Calculated properties

We ran DFT-PBE on Ta2O5 (Pmm2) (+1.6% uniaxial strain along [010]) and found that its lattice constant a is 3.873 Å, its lattice constant b is 7.535 Å, its lattice constant c is 6.189 Å, its density is 8.125 g/cm³, its mean distance to the nearest neighbour is 1.949 Å and its shortest distance from O to its first shell of neighbours is 1.927 Å. As measured, unstrained Ta2O5 (phase not stated) has a density of 8.24 g/cm³.
We ran MACE-MPA-0 (machine-learned potential) on Ba2Sr2Sn3Si5 (Cm) and found that its volume is 28.2 Å³ per atom.